Ca<sub>2</sub>Mn<sub>2</sub>Ge<sub>2</sub>C (C2/m, no. 12)
functional: HSE06
remark: doubtful
energy of formation: -0.2 eV/atom

HgMn<sub>3</sub>S<sub>2</sub>Te<sub>2</sub> (R3m, no. 160)
functional: LDA
remark: not the ground state
energy of formation: -0.2 eV/atom

CdZn<sub>3</sub>SeTe<sub>2</sub>S (Pm, no. 6)
functional: r2SCAN
energy of formation: -0.7 eV/atom

La<sub>2</sub>Co<sub>2</sub>SnSi (lanthanum cobalt tin silicide) (P4mm, no. 99)
functional: LDA
remark: doubtful: it includes the strain energy of another functional's geometry
energy of formation: -0.5 eV/atom